Calculated properties

compound  space group  method  result
C₁₄H₂₈CoN₂O₁₂  P-1  r²SCAN+U+rVV10  first-neighbor distance r(H–O) 0.98 Å; first-neighbor distance r(H–C) 1.08 Å; first-neighbor distance r(C–O) 1.26 Å; first-neighbor distance r(N–C) 1.34 Å; C–C nearest-neighbor distance 1.38 Å; first-neighbor distance r(Co–O) 2.05 Å
C₈H₁₅AlN₄O₈P₂  P-1  r²SCAN+rVV10 shifted to the HSE06 gap  n(0) 1.61; clamped-ion dielectric permittivity ε(∞) 2.59; real part of the complex refractive index at 589 nm 1.63; birefringence Δn at long wavelengths 0.163; optical birefringence at 589 nm 0.176; Abbe number V_d 47